Relaxed structures from a DFT study of SiCl4 adsorbed on Si-terminated IrSi(011) (axes b < a < c) precovered with 5.1 F per nm²

They can include metastable forms and reference structures, such as a clean host or a free molecule. Learned potentials proposed many of the starting structures, and made any amorphous part.

A slab (Cl4F8Ir48Si49), relaxed in rev-vdW-DF2 with the first 48 atoms held:
109
Lattice="13.176 0 0 -5.5698 11.9409 0 0 0 27.5" pbc="T T F"
Si 6.923 2.416 6
Si -0.296 2.818 6
Si 2.237 5.401 6
Si 8.194 5.803 6
Si -2.449 8.386 6
Si 3.507 8.788 6
Si 6.04 11.371 6
Si -1.179 11.774 6
Ir 0.398 0.6 6.788
Ir 4.62 2.107 6.788
Ir 8.888 3.585 6.788
Ir -0.066 5.092 6.788
Ir 4.201 6.571 6.788
Ir 8.423 8.078 6.788
Ir -0.485 9.556 6.788
Ir 3.737 11.063 6.788
Ir 6.696 0.194 7.05
Ir 10.963 1.672 7.05
Ir 2.009 3.179 7.05
Ir 6.277 4.657 7.05
Ir -2.677 6.164 7.05
Ir 1.59 7.643 7.05
Ir 5.812 9.15 7.05
Ir -3.096 10.628 7.05
Si 2.703 0.961 7.837
Si 8.66 1.364 7.837
Si 11.193 3.947 7.837
Si 3.973 4.349 7.837
Si 6.506 6.932 7.837
Si -0.713 7.334 7.837
Si 1.82 9.917 7.837
Si 7.777 10.319 7.837
Si 12.434 0.724 8.916
Si 5.215 1.126 8.916
Si 7.747 3.709 8.916
Si 0.528 4.111 8.916
Si 3.061 6.694 8.916
Si 9.018 7.096 8.916
Si -1.625 9.68 8.916
Si 4.331 10.082 8.916
Ir 10.131 0.415 9.704
Ir 1.222 1.894 9.704
Ir 5.444 3.401 9.704
Ir 9.712 4.879 9.704
Ir 0.758 6.386 9.704
Ir 5.025 7.864 9.704
Ir -3.929 9.371 9.704
Ir 0.339 10.849 9.704
Ir 7.507 1.497 9.881
Ir -1.37 2.96 9.878
Ir 2.82 4.487 9.878
Ir 7.118 5.945 9.877
Ir -1.866 7.471 9.88
Ir 2.431 8.929 9.878
Ir 6.624 10.456 9.88
Ir -2.259 11.914 9.882
Si 3.502 2.269 10.698
Si 9.51 2.64 10.694
Si -1.178 5.252 10.704
Si 4.813 5.633 10.7
Si 7.303 8.243 10.702
Si 0.136 8.611 10.704
Si 2.634 11.21 10.721
Si -4.566 11.601 10.724
Si 0.129 2.089 11.934
Si 6.082 2.492 11.923
Si 8.623 5.083 11.921
Si 1.402 5.489 11.932
Si 3.939 8.081 11.937
Si -3.281 8.465 11.921
Si -0.757 11.045 11.922
Si 5.213 11.454 11.936
Ir 6.848 0.264 12.479
Ir 10.956 1.852 12.486
Ir 2.167 3.255 12.48
Ir 6.273 4.828 12.469
Ir -2.515 6.235 12.486
Ir 1.596 7.827 12.495
Ir 5.985 9.222 12.502
Ir -3.096 10.801 12.494
Ir 4.164 1.31 12.708
Ir 8.353 2.846 12.694
Ir -0.518 4.299 12.718
Ir 3.677 5.831 12.718
Ir 7.973 7.278 12.704
Ir -1.012 8.803 12.714
Ir 3.291 10.292 12.761
Ir 7.484 11.793 12.757
Si 9.033 0.656 13.585
Si 1.878 1.014 13.59
Si 4.366 3.607 13.578
Si 10.35 3.991 13.583
Si -0.316 6.591 13.588
Si 5.682 6.958 13.584
Si 8.199 9.559 13.588
Si 0.966 9.97 13.588
F 9.071 0.737 15.192
F 1.809 1.166 15.19
F 4.533 3.579 15.175
F 10.246 4.12 15.181
F -0.151 6.567 15.187
F 5.651 7.024 15.19
F 8.411 9.463 15.18
F 0.838 10.11 15.185
Cl 12.053 0.019 15.934
Cl 4.047 9.634 15.95
Si 5.359 10.705 17.107
Cl 6.585 9.402 18.056
Cl 4.318 11.818 18.442

A slab (Cl4F8Ir48Si49), relaxed in rev-vdW-DF2 with the first 48 atoms held:
109
Lattice="13.176 0 0 -5.5698 11.9409 0 0 0 27.5" pbc="T T F"
Si 6.923 2.416 6
Si -0.296 2.818 6
Si 2.237 5.401 6
Si 8.194 5.803 6
Si -2.449 8.386 6
Si 3.507 8.788 6
Si 6.04 11.371 6
Si -1.179 11.774 6
Ir 0.398 0.6 6.788
Ir 4.62 2.107 6.788
Ir 8.888 3.585 6.788
Ir -0.066 5.092 6.788
Ir 4.201 6.571 6.788
Ir 8.423 8.078 6.788
Ir -0.485 9.556 6.788
Ir 3.737 11.063 6.788
Ir 6.696 0.194 7.05
Ir 10.963 1.672 7.05
Ir 2.009 3.179 7.05
Ir 6.277 4.657 7.05
Ir -2.677 6.164 7.05
Ir 1.59 7.643 7.05
Ir 5.812 9.15 7.05
Ir -3.096 10.628 7.05
Si 2.703 0.961 7.837
Si 8.66 1.364 7.837
Si 11.193 3.947 7.837
Si 3.973 4.349 7.837
Si 6.506 6.932 7.837
Si -0.713 7.334 7.837
Si 1.82 9.917 7.837
Si 7.777 10.319 7.837
Si 12.434 0.724 8.916
Si 5.215 1.126 8.916
Si 7.747 3.709 8.916
Si 0.528 4.111 8.916
Si 3.061 6.694 8.916
Si 9.018 7.096 8.916
Si -1.625 9.68 8.916
Si 4.331 10.082 8.916
Ir 10.131 0.415 9.704
Ir 1.222 1.894 9.704
Ir 5.444 3.401 9.704
Ir 9.712 4.879 9.704
Ir 0.758 6.386 9.704
Ir 5.025 7.864 9.704
Ir -3.929 9.371 9.704
Ir 0.339 10.849 9.704
Ir 7.507 1.502 9.878
Ir -1.372 2.96 9.88
Ir 2.821 4.482 9.882
Ir 7.119 5.945 9.878
Ir -1.867 7.47 9.878
Ir 2.428 8.929 9.881
Ir 6.624 10.457 9.877
Ir -2.255 11.916 9.88
Si 3.513 2.259 10.722
Si 9.502 2.645 10.704
Si -1.185 5.256 10.704
Si 4.821 5.626 10.699
Si 7.316 8.236 10.7
Si 0.114 8.618 10.723
Si 2.617 11.227 10.694
Si -4.548 11.595 10.702
Si 0.127 2.097 11.92
Si 6.083 2.492 11.934
Si 8.627 5.084 11.932
Si 1.399 5.475 11.921
Si 3.933 8.057 11.922
Si -3.272 8.478 11.937
Si -0.755 11.057 11.936
Si 5.206 11.456 11.921
Ir 6.861 0.263 12.486
Ir 10.958 1.849 12.486
Ir 2.166 3.252 12.493
Ir 6.279 4.832 12.481
Ir -2.512 6.248 12.495
Ir 1.59 7.809 12.479
Ir 5.968 9.217 12.469
Ir -3.105 10.814 12.501
Ir 8.36 2.841 12.718
Ir -0.526 4.296 12.713
Ir 3.672 5.819 12.709
Ir 7.975 7.29 12.718
Ir 3.293 10.265 12.693
Ir 7.47 11.794 12.703
Ir 4.162 1.317 12.754
Ir -0.995 8.825 12.764
Si 9.056 0.618 13.582
Si 1.835 1.023 13.588
Si 4.37 3.62 13.59
Si 10.352 3.992 13.588
Si -0.302 6.58 13.588
Si 5.668 6.973 13.578
Si 8.148 9.583 13.584
Si 1.022 9.956 13.586
F 9.218 0.578 15.181
F 1.656 1.177 15.178
F 4.538 3.616 15.19
F 10.26 4.131 15.187
F -0.116 6.517 15.184
F 5.573 7.114 15.176
F 8.218 9.585 15.19
F 1.079 10.023 15.193
Cl 4.707 0.442 15.946
Cl -1.916 9.181 15.914
Si -1.525 10.816 17.093
Cl -3.239 11.352 18.029
Cl -0.088 10.337 18.438

A slab (Cl4F8Ir48Si49), relaxed in rev-vdW-DF2 with the first 48 atoms held:
109
Lattice="13.176 0 0 -5.5698 11.9409 0 0 0 27.5" pbc="T T F"
Si 6.923 2.416 6
Si -0.296 2.818 6
Si 2.237 5.401 6
Si 8.194 5.803 6
Si -2.449 8.386 6
Si 3.507 8.788 6
Si 6.04 11.371 6
Si -1.179 11.774 6
Ir 0.398 0.6 6.788
Ir 4.62 2.107 6.788
Ir 8.888 3.585 6.788
Ir -0.066 5.092 6.788
Ir 4.201 6.571 6.788
Ir 8.423 8.078 6.788
Ir -0.485 9.556 6.788
Ir 3.737 11.063 6.788
Ir 6.696 0.194 7.05
Ir 10.963 1.672 7.05
Ir 2.009 3.179 7.05
Ir 6.277 4.657 7.05
Ir -2.677 6.164 7.05
Ir 1.59 7.643 7.05
Ir 5.812 9.15 7.05
Ir -3.096 10.628 7.05
Si 2.703 0.961 7.837
Si 8.66 1.364 7.837
Si 11.193 3.947 7.837
Si 3.973 4.349 7.837
Si 6.506 6.932 7.837
Si -0.713 7.334 7.837
Si 1.82 9.917 7.837
Si 7.777 10.319 7.837
Si 12.434 0.724 8.916
Si 5.215 1.126 8.916
Si 7.747 3.709 8.916
Si 0.528 4.111 8.916
Si 3.061 6.694 8.916
Si 9.018 7.096 8.916
Si -1.625 9.68 8.916
Si 4.331 10.082 8.916
Ir 10.131 0.415 9.704
Ir 1.222 1.894 9.704
Ir 5.444 3.401 9.704
Ir 9.712 4.879 9.704
Ir 0.758 6.386 9.704
Ir 5.025 7.864 9.704
Ir -3.929 9.371 9.704
Ir 0.339 10.849 9.704
Ir 7.507 1.501 9.88
Ir -1.372 2.958 9.878
Ir 2.821 4.486 9.88
Ir 7.114 5.944 9.882
Ir -1.866 7.467 9.881
Ir 2.433 8.931 9.878
Ir 6.623 10.457 9.878
Ir -2.255 11.916 9.877
Si 3.5 2.272 10.701
Si 9.51 2.641 10.704
Si -1.169 5.239 10.723
Si 4.807 5.631 10.722
Si 7.305 8.239 10.699
Si 0.137 8.611 10.694
Si 2.625 11.222 10.704
Si -4.56 11.604 10.7
Si 0.135 2.112 11.937
Si 6.092 2.494 11.92
Si 8.615 5.075 11.921
Si 1.408 5.482 11.936
Si 3.932 8.059 11.934
Si -3.292 8.462 11.923
Si -0.75 11.053 11.921
Si 5.205 11.46 11.933
Ir 6.858 0.264 12.486
Ir 10.969 1.857 12.496
Ir 2.182 3.25 12.501
Ir 6.276 4.831 12.492
Ir -2.527 6.235 12.479
Ir 1.583 7.821 12.486
Ir 5.969 9.225 12.481
Ir -3.101 10.798 12.468
Ir 4.17 1.307 12.703
Ir 8.36 2.832 12.713
Ir 7.965 7.281 12.709
Ir -1.021 8.816 12.693
Ir 3.285 10.27 12.718
Ir 7.48 11.802 12.718
Ir -0.513 4.322 12.766
Ir 3.679 5.822 12.754
Si 9.057 0.621 13.588
Si 1.879 0.987 13.584
Si 4.397 3.588 13.587
Si 10.334 4.001 13.588
Si -0.341 6.628 13.586
Si 5.678 6.984 13.59
Si 8.168 9.577 13.578
Si 0.977 9.961 13.582
F 9.221 0.597 15.187
F 1.853 1.049 15.19
F 4.613 3.49 15.178
F 10.197 4.143 15.184
F -0.304 6.708 15.194
F 5.602 7.133 15.19
F 8.336 9.55 15.176
F 0.872 10.091 15.181
Cl 0.187 3.629 15.896
Cl 2.65 5.933 15.951
Si 1.502 4.666 17.085
Cl 2.705 3.329 18.017
Cl 0.457 5.758 18.434
